Calculated properties

Task: estimate the DFT (PBEsol) result for La4As3Sb (Cmmm).
Answer: bulk modulus K 67 GPa